Compound, System, Functional, Remark, Result
surface reaction SiCl₃_ads → SiCl₂_ads + Cl_ads on single-crystal Rh(211), -, rev-vdW-DF2, not checked against measurements, reaction energy (each species adsorbed separately) -1.11 eV
the reaction BH2OH* → BHOH* + H* on Ru(0001), -, rev-vdW-DF2, not checked against measurements; a bond is so stretched that an adsorbate may be little more than its pieces, reaction energy (each species adsorbed separately) -0.22 eV
conversion of adsorbed CH₃N(C)CH₂C and adsorbed oxygen into adsorbed CH₃N(C)CHC and adsorbed OH on Ni(111), -, optB88-vdW//rev-vdW-DF2, not checked against measurements, reaction energy (each species adsorbed separately) 0.20 eV
the reaction TiBr2* → TiBr* + Br* on N/Ti-terminated TiN(100), -, rev-vdW-DF2, this method puts whole depositions too far uphill, reaction energy (each species adsorbed separately) 1.37 eV
the reaction cyclo[CH2CHCHCHCHCH]* → C6H6* + H* on Al-terminated γ-TiAl(110), -, optB88-vdW//rev-vdW-DF2, not checked against measurements, reaction energy (each species adsorbed separately) -0.89 eV
the reaction Ir(Me-amd)* → Ir(CH3NC(CH3)NCH2)* + H* on Ir(111), "Me-amd: N,N'-dimethylacetamidinate", rev-vdW-DF2, this method puts whole depositions too far uphill, reaction energy (each species adsorbed separately) -0.21 eV
W(CO)₂* → W(CO)* + CO* on W(110), -, r2SCAN+rVV10//rev-vdW-DF2, this method puts whole depositions too far uphill, reaction energy (each species adsorbed separately) 0.82 eV
"Si(100)-(2×1), with one H on each dimer atom", "etch step (*Si)2(*SiH)SiF + HF(g) + HF(g) → (*Si)2SiF2 + *SiH2 + HF(g) (HF breaking the Si-Si dimer bond, with a second HF as the proton's relay), 1.18 nm² cell", ωB97M-V//r2SCAN+rVV10 with a CCSD(T) cluster correction, not checked against measurements; other bonds change too; the product probably lies well above its usual form, reaction energy (from the separated reactants to the separated products) 0.50 eV
the reaction AlH2F* → AlH2* + F* on Al/Rh-terminated RhAl(110), -, rev-vdW-DF2, this method puts whole depositions too far uphill, reaction energy (each species adsorbed separately) 1.20 eV
CH₃OH* → CH₂OH* + H* on the Si-terminated Mo₃Si(110) surface, -, RPBE//rev-vdW-DF2, not checked against measurements, reaction energy (each species adsorbed separately) 0.52 eV
amorphous HfO2 with 6.7 OH per nm², "reaction OH* + imidazole → N2C3H3* + H2O, 1.19 nm² cell", HSE06-D3(BJ)//r2SCAN+rVV10, not checked against measurements; one patch of a glass that a learned potential made; other bonds change too, reaction energy (from the separated reactants to the separated products) 0.92 eV; desorption energy of the gaseous product 1.89 eV
the reaction CH2CHCHC* → CHCHCHC* + H* on Al-terminated Al3Ti(110), -, RPBE//rev-vdW-DF2, not checked against measurements, reaction energy (each species adsorbed separately) 0.11 eV
"chlorine-terminated Si(001)-2×1 surface, in-plane strain −3.0% (positive = tensile)", "reaction C (second layer) + Si (top layer) → C (top layer) + Si (second layer) (direct exchange between the top two layers; the two bonded atoms swap places directly, with no adatom or vacancy to help), 2.22 nm² surface cell", RPBE//r2SCAN+rVV10, not checked against measurements, reaction energy 1.38 eV
"breakdown of surface-bound CH₂OH to adsorbed CH₂ and OH fragments on (010)-oriented ScSi (Sc/Si surface termination, unit cell edges c < a < b)", -, rev-vdW-DF2, not checked against measurements; the program warned about an electronic state, reaction energy (each species adsorbed separately) -1.26 eV
"methylated amorphous SiO2 (a model of SiOCH), with 2.8 Si-CH3 and 1.4 OH per nm²", "reaction O-H* + PH2(tBu) → O-PH(tBu)* + H2 (PH2(tBu) = (tert-butyl)phosphine), 1.45 nm² cell", ωB97M-V//r2SCAN+rVV10, not checked against measurements; one patch of a glass that a learned potential made; the slab may have a lower form, reaction energy (from the separated reactants to the adsorbed products) -0.34 eV; reaction energy (from the separated reactants to the separated products) -0.28 eV; desorption energy of the gaseous product 0.06 eV
reaction Al(acac)* → Al* + acac* on Al/Ni-terminated NiAl(110), acac: acetylacetonate, r2SCAN+rVV10//rev-vdW-DF2, this method puts whole depositions too far uphill, reaction energy (each species adsorbed separately) 1.76 eV
"SiIOC(CH₃)(CHC(CH₃)(O))_ad → acac_ad + SiI_ad on RuSi(110) (CsCl prototype, Ru/Si termination)", acac: acetylacetonate, rev-vdW-DF2, not checked against measurements, reaction energy (each species adsorbed separately) 0.47 eV
reaction BC* → B* + C* on Si-terminated PtSi(011) (axes b < a < c), -, RPBE//rev-vdW-DF2, not checked against measurements; the surface itself rearranges, reaction energy (each species adsorbed separately) 1.23 eV
amorphous SiOCN with 11% H (modelled as Si40O40N18C10H14), "reaction Si-O + H2 → Si-H + H-O of one molecule with one Si-O bond, mean over 3 typical bonds", rev-vdW-DF2 on r2SCAN+rVV10 geometries, the same calculation in r2SCAN+rVV10 missed its lab check on reaction energies; the glass is a bond-switching model; at some sites the attacked bond doesn't fully break, "reaction energy (from the free gas and the empty glass, negative if favourable) 1.97 eV"
non-crystalline MgAl₂O₄, "reaction Mg-O + H2O → Mg-OH + H-O of one molecule with one Mg-O bond, at one 2.14 Å bond picked for a low product, with the attacked Mg bonded to 5 O, and the leaving O to 2 Al and 2 Mg at angles of 106°, 116° and 130° to the bond", r2SCAN+rVV10, this method missed its lab check on reaction energies; a learned potential made the glass; other bonds change too; the search is unsure in glasses with a metal; includes a lasting rearrangement of the glass, "reaction energy (from the free gas and the empty glass, negative if favourable) -1.00 eV"
Al(CH₂CHCH₂)(C₂H₅)* dissociation into Al(C₂H₅)* and CH₂CHCH₂* on the Al/Co-terminated CoAl(110) surface, -, r2SCAN+rVV10//rev-vdW-DF2, this method puts whole depositions too far uphill; the slab's lower magnetic state isn't used, reaction energy (each species adsorbed separately) -0.22 eV
splitting of Ta(CH₃O)₃* into Ta(CH₃O)₂* and CH₃O* on the Al₃Ta(110) surface with aluminum as the outermost layer, -, r2SCAN+rVV10//rev-vdW-DF2, this method puts whole depositions too far uphill, reaction energy (each species adsorbed separately) 0.44 eV
"cleavage of hydrogen from surface-bound CH₃CH, with CH₃C and H both staying adsorbed, on C54-TiSi₂(111) terminated by silicon", -, r2SCAN+rVV10//rev-vdW-DF2, not checked against measurements, reaction energy (each species adsorbed separately) 0.12 eV
non-crystalline HfSiO₄, "reaction Hf-O + HCl → Hf-Cl + H-O of one molecule with one Hf-O bond, one typical reaction site, bond length 2.11 Å, first shell of the attacked Hf: 6 O, of the leaving O: 1 Si and 2 Hf at 92° and 135° to the bond", PBE0-D3(BJ) on r2SCAN+rVV10 geometries, the same calculation in r2SCAN+rVV10 missed its lab check on reaction energies; a learned potential made the glass; other bonds change too; the search is unsure in glasses with a metal; the attacked bond doesn't fully break, "reaction energy (from the free gas and the empty glass, negative if favourable) 0.80 eV"